Calculated properties

1. GePb3 (space group I-42d): r2SCAN DOS within ~0.2 eV of EF 0.205 states/eV per atom
2. CrB-type VB (space group Cmcm), -1.2% biaxial strain in the (100) plane: r2SCAN+D3(BJ) DOS within ~0.2 eV of EF 0.274 states/eV per atom, mean carrier speed at the Fermi energy 4.254 10⁵ m/s, energy relative to the unstrained structure 5.626 meV atom⁻¹, avg. in-plane stress (+ = tension) -8.617 GPa
3. Ba2IrZnO6 (space group Fm-3m): AM05+U (remark: not the ground state) DOS within ~0.2 eV of EF 0.495 states/eV per atom, spin polarization around the Fermi energy 20.05 %, largest single-site spin moment (m_max) 1.116 Bohr magnetons
4. HfNb (space group Cmmm): LDA DOS within ~0.2 eV of EF 1.569 states/eV per atom, mean carrier speed at the Fermi energy 4.401 10⁵ m/s
5. BaSc2As2 (space group I4/mmm): PBEsol DOS within ~0.2 eV of EF 0.996 states/eV per atom, Hill shear modulus 24.69 GPa, aggregate Young's modulus Y (VRH) 62.60 GPa, C11 91.29 GPa, C12 29.57 GPa, C13 26.25 GPa
6. D022 TaNi3 (space group I4/mmm): r2SCAN DOS within ~0.2 eV of EF 0.363 states/eV per atom, mean carrier speed at the Fermi energy 4.522 10⁵ m/s, direction-averaged ωp 4.353 eV, ab-plane unscreened plasma frequency 4.493 eV, c-axis unscreened plasma energy 4.058 eV, direction-averaged ρλ 13.31 10⁻¹⁶ Ω m²
7. VTi2S3Se3 (space group P3m1): optB88-vdW DOS within ~0.2 eV of EF 0.375 states/eV per atom, spin polarization around the Fermi energy 8.85 %, largest single-site spin moment (m_max) 0.845 Bohr magnetons
8. W2V2CN3 (space group Pm): MS-B86bl DOS within ~0.2 eV of EF 0.392 states/eV per atom